DFT results

Within PBE+D3(BJ), a 2D form of SSeV (bilayer, parallel stacking, Se over V) is found to have a magnetic moment of 0.2 μB per atom. face-centered cubic Li was studied in LAK, where its near-Fermi-level density of states (DOS, window half-width ≈ 0.4 eV) equals 0.427 states/eV per atom.